{"compound": "MoO4Pb", "space_group": "I41md", "method": "HSE06", "remark": "doubtful: it includes the strain energy of another functional's geometry", "ΔE_mix vs. P42/mnm PbO2 and P42/mnm MoO2 [meV per atom]": -142.5}